Calculated properties

Eu4As2O (I4/mmm), (101)-oriented surface, EuO termination above Eu and, on the other side, Eu termination above As
functional: r²SCAN+rVV10
surface energy γ̄ (mean of top and bottom surfaces): 0.84 J/m²
average tensile surface stress (τ11 + τ22)/2: 0.7 N/m

Cu3Mg2Si (P63/mmc), (10-11)-oriented surface, MgCu termination above Si and, on the other side, Mg termination above 2 Cu
functional: DFT (r2SCAN)
surface energy γ̄ (mean of top and bottom surfaces): 1.52 J/m²
average tensile surface stress (τ11 + τ22)/2: 1.4 N/m